## PdSn (P63/mmc), (10-10) surface, 3.5 Å film
hybrid DFT (HSE06) results
workfunction: 4.45 eV

## BeZn₃Te₃S (R3m, rhombohedral)
PET-MAD-S 1.6 (machine-learned potential) results
ΔEf: -0.64 eV per atom